Simulation summary

Q: What does r2SCAN give for CaSr$_2$InO (#123)?
A: The lattice parameter a is 5.316 Å, the unit-cell parameter c is 4.688 Å, the density is 4.338 g/cm^3, the avg. NN distance r$_{NN}$ is 2.710 Å and the mean bond length at the Ca site for 2-fold coordination is 2.344 Å.

Q: What does PBEsol give for Cs5CuO2Te (P4/mmm) (at 1 GPa) (remark: without LO-TO splitting)?
A: The top zone-centre optical mode is 624 cm^-1.